Calculated properties

r2SCAN+rVV10 gives In2UI4Cl2 [C2/m] an In-site Vzz of 0.59 ×10²¹ V/m², a ηQ(In) of 0.63, an absolute value of eQV_zz/h at the indium nucleus of 11.0 MHz, a highest zero-field quadrupole resonance frequency of the In nuclei of 1.78 MHz, an I-site Vzz of -9.36 ×10²¹ V/m² and a ηQ(I) of 0.17.
r²SCAN predicts that NaCa2GaF8 [Cmmm] has a n(Ga 4s) per atom summed over filled states of 0.4, a normalized first moment of the occupied Ga 4s projected density of states about the VBM of -4.64 eV, a n(Ga 4p) per atom summed over filled states of 0.5, a normalized first moment of the occupied Ga 4p projected density of states about the VBM of -2.78 eV, a n(F 2p) per atom summed over filled states of 5.7 and a normalized first moment of the occupied F 2p projected density of states about the VBM of -1.07 eV.
r²SCAN predicts that monoclinic Zr4ZnIn [C2/m] has a Zn-site Vzz of 6.25 ×10²¹ V/m², a ηQ(Zn) of 0.40, an absolute value of eQV_zz/h at the zinc nucleus of 18.4 MHz, a highest zero-field quadrupole resonance frequency of the Zn nuclei of 5.37 MHz, an In-site Vzz of 7.17 ×10²¹ V/m² and a ηQ(In) of 0.47.
r²SCAN gives hexagonal Sr2Pd6P3 [P-62m] an avg. Bader charge (Sr) of 1.41 e, an avg. Bader charge (Pd) of -0.24 e and an avg. Bader charge (P) of -0.45 e.